Computed values

crystal  symmetry  case  method  mean electron effective mass [electron masses]
Mg<sub>3</sub>H<sub>4</sub>O<sub>5</sub>  P-3m1  [1-100] axis strained uniaxially by +1%  r²SCAN+D3(BJ)  0.45